First-principles data

## cubic Zn<sub>3</sub>Mo<sub>3</sub>N (space group Fd-3m), Ga<sub>i</sub> defect
DFT-r2SCAN results
remark: with one Zn atom pushed out of its site, with the framework broken
binding energy of an extra gallium atom to the host lattice: -4.09 eV

## monoclinic Ni<sub>8</sub>La<sub>15</sub>O<sub>32</sub> (space group Cm), Ga<sub>i</sub> defect
DFT-r2SCAN results
remark: with the framework broken
binding energy of an extra gallium atom to the host lattice: 2.38 eV

## cubic Zr<sub>3</sub>YN<sub>4</sub> (space group Pm-3m), Ga<sub>i</sub> defect
DFT-r2SCAN results
remark: with one N atom pushed out of its site, with the framework broken
binding energy of an extra gallium atom to the host lattice: -6.15 eV

## Hf2ZrN2 (space group R-3m), interstitial Ga
DFT-r2SCAN results
binding energy of an extra gallium atom to the host lattice: -2.74 eV
volume occupied by a single inserted Ga atom: 17.6 Å³
Δμ<sub>tot</sub> of the cell upon incorporation of a single Ga atom: 0.00 μB